Calculated properties

Formula  Space group  Theory  Density [g cm⁻³]  Average nearest-neighbour interatomic distance [Å]  a [Å]  Average distance from O to its 6 nearest neighbors [Å]  Average distance from S to its 6 nearest neighbors [Å]
cubic Sr4S3O  Pm-3m  PBEsol  3.909  2.907  5.814  2.907  2.907